Computed values

AgHgSBr (space group Pmma), electrons by HSE06 with spin–orbit coupling => thermoelectric power at 600 K and a carrier density of 1e+18 cm⁻³ -436 μV K⁻¹, thermoelectric power at 600 K and a carrier density of 1e+19 cm⁻³ -243 μV K⁻¹, thermoelectric power at 600 K and a carrier density of 1e+20 cm⁻³ -87 μV K⁻¹
arsenic pentasulfide (space group Fdd2), conduction electrons by HSE06 with spin–orbit coupling => thermoelectric power at 600 K and a carrier density of 1e+18 cm⁻³ -665 μV K⁻¹, thermoelectric power at 600 K and a carrier density of 1e+19 cm⁻³ -467 μV K⁻¹, thermoelectric power at 600 K and a carrier density of 1e+20 cm⁻³ -272 μV K⁻¹, thermoelectric power at 600 K and a carrier density of 1e+21 cm⁻³ -97 μV K⁻¹
TlSbP2S6 (space group P21), positive charge carriers (holes) by HSE06 with spin–orbit coupling => thermoelectric power at 600 K and a carrier density of 1e+18 cm⁻³ 723 μV K⁻¹, thermoelectric power at 600 K and a carrier density of 1e+19 cm⁻³ 524 μV K⁻¹, thermoelectric power at 600 K and a carrier density of 1e+20 cm⁻³ 326 μV K⁻¹, thermoelectric power at 600 K and a carrier density of 1e+21 cm⁻³ 127 μV K⁻¹
actinium oxychloride (space group P4/nmm), positive charge carriers (holes) by r²SCAN with spin–orbit coupling => thermoelectric power at 600 K and a carrier density of 1e+18 cm⁻³ 847 μV K⁻¹, thermoelectric power at 600 K and a carrier density of 1e+19 cm⁻³ 648 μV K⁻¹, thermoelectric power at 600 K and a carrier density of 1e+20 cm⁻³ 450 μV K⁻¹, thermoelectric power at 600 K and a carrier density of 1e+21 cm⁻³ 250 μV K⁻¹
BaGaH5 (space group P21), conduction electrons by HSE06 with spin–orbit coupling => thermoelectric power at 600 K and a carrier density of 1e+18 cm⁻³ -598 μV K⁻¹, thermoelectric power at 600 K and a carrier density of 1e+19 cm⁻³ -401 μV K⁻¹, thermoelectric power at 600 K and a carrier density of 1e+20 cm⁻³ -209 μV K⁻¹, thermoelectric power at 600 K and a carrier density of 1e+21 cm⁻³ -58 μV K⁻¹
Se2S (space group P1), electrons by r²SCAN with spin–orbit coupling => thermoelectric power at 600 K and a carrier density of 1e+18 cm⁻³ -570 μV K⁻¹, thermoelectric power at 600 K and a carrier density of 1e+19 cm⁻³ -373 μV K⁻¹, thermoelectric power at 600 K and a carrier density of 1e+20 cm⁻³ -185 μV K⁻¹, thermoelectric power at 600 K and a carrier density of 1e+21 cm⁻³ -58 μV K⁻¹
Ca4Bi2O9 (space group P-3c1), electrons by r²SCAN with spin–orbit coupling => thermoelectric power at 600 K and a carrier density of 1e+18 cm⁻³ -502 μV K⁻¹, thermoelectric power at 600 K and a carrier density of 1e+19 cm⁻³ -307 μV K⁻¹, thermoelectric power at 600 K and a carrier density of 1e+20 cm⁻³ -131 μV K⁻¹, thermoelectric power at 600 K and a carrier density of 1e+21 cm⁻³ -22 μV K⁻¹
IrGeP (space group Pmn21), conduction electrons by HSE06 with spin–orbit coupling => thermoelectric power at 600 K and a carrier density of 1e+18 cm⁻³ -310 μV K⁻¹, thermoelectric power at 600 K and a carrier density of 1e+19 cm⁻³ -396 μV K⁻¹, thermoelectric power at 600 K and a carrier density of 1e+20 cm⁻³ -216 μV K⁻¹, thermoelectric power at 600 K and a carrier density of 1e+21 cm⁻³ -72 μV K⁻¹
Ga(SO4)F (space group C2/c), holes by HSE06 with spin–orbit coupling => thermoelectric power at 600 K and a carrier density of 1e+18 cm⁻³ 729 μV K⁻¹, thermoelectric power at 600 K and a carrier density of 1e+19 cm⁻³ 531 μV K⁻¹, thermoelectric power at 600 K and a carrier density of 1e+20 cm⁻³ 335 μV K⁻¹, thermoelectric power at 600 K and a carrier density of 1e+21 cm⁻³ 160 μV K⁻¹
La2AuAs2O (space group C2/m), positive charge carriers (holes) by HSE06 with spin–orbit coupling => thermoelectric power at 600 K and a carrier density of 1e+18 cm⁻³ 15 μV K⁻¹, thermoelectric power at 600 K and a carrier density of 1e+19 cm⁻³ 243 μV K⁻¹, thermoelectric power at 600 K and a carrier density of 1e+20 cm⁻³ 133 μV K⁻¹
ErPtSb (space group F-43m), electrons by hybrid DFT (HSE06) => thermoelectric power at 600 K and a carrier density of 1e+18 cm⁻³ -525 μV K⁻¹, thermoelectric power at 600 K and a carrier density of 1e+19 cm⁻³ -360 μV K⁻¹, thermoelectric power at 600 K and a carrier density of 1e+20 cm⁻³ -247 μV K⁻¹, thermoelectric power at 600 K and a carrier density of 1e+21 cm⁻³ -113 μV K⁻¹
Ca4MgAl2Si3O14 (space group P1), holes by r²SCAN with spin–orbit coupling (remark: The holes are so heavy that they may hop rather than move in bands, which the calculation assumes) => thermoelectric power at 600 K and a carrier density of 1e+18 cm⁻³ 744 μV K⁻¹, thermoelectric power at 600 K and a carrier density of 1e+19 cm⁻³ 545 μV K⁻¹, thermoelectric power at 600 K and a carrier density of 1e+20 cm⁻³ 346 μV K⁻¹, thermoelectric power at 600 K and a carrier density of 1e+21 cm⁻³ 137 μV K⁻¹